According to r2SCAN molecular dynamics, one impact of a neutral 50 eV Ar atom on reconstructed variant of F-bearing amorphous SiO$_{2}$ (perpendicular incidence, target point 0.1 Å from the highest Si, line 0.89 Å from F lying 0.8 Å above the top and 0.10 Å from Si lying 0.4 Å below the top, substrate at 0 K, depth zero at the host's highest atom and negative above it) (remark: one trajectory, not a mean; a learned potential made the glass) has a kinetic energy of the projectile at t = 25.6 fs of 9.37 eV, a kinetic energy of the projectile at t = 38.6 fs of 4.65 eV, a kinetic energy of the projectile at t = 51.2 fs of 5.61 eV, a kinetic energy of the projectile at t = 62.7 fs of 5.72 eV and a kinetic energy of the projectile at t = 74.7 fs of 5.71 eV.